DFT results

an O vacancy with added NH near the interface of amorphous SiO2 on amorphous InGaZnO4 (model 2), 2.3 Å into the amorphous InGaZnO4 from interface 1
functional: TASK
remark: one site in one model; shallow levels aren't counted; the passivant doesn't stay bonded at the defect; the defect moves or rebonds away from this site; includes a wider rearrangement of the stack; a more oxidized form may be more stable
thermodynamically stable charge state with E_F at the valence band maximum of amorphous InGaZnO₄: 6 e